Computed values

We ran SCAN on hexagonal GaNiSc (P-62m, No. 189) (constrained to the ScPdGa lattice) and found that its density of states within about 0.2 eV of the Fermi level is 0.754 states/eV per atom.